Co10GaB3 (Fm-3m), carbon interstitial (C_i) by DFT (r2SCAN) → change in total magnetic moment of the cell on adding one C atom -1.33 μ_B